Calculated properties

crystal & space group & system & theory & result \\
\hline
Co$_3$PdNi$_2$ & P2/m & - & PBEsol & volume 11.2 Å³ per atom \\
La$_2$YIn$_3$S$_6$ & C2/m & (010) in-plane biaxial strain of +1.5% & PET-OMat-S (machine-learned potential) & energy relative to the unstrained cell 3.087 meV/atom; mean in-plane stress, positive in tension 1.144 GPa \\